## Cl6PuRb (P-31c)
r2SCAN+U results
energy above hull (E_hull): 60 meV atom⁻¹
density: 3.31 g/cm3

## F6MgRh (R-3)
r2SCAN results
site-averaged Rh spin moment (incl. induced contributions): 1 Bohr magnetons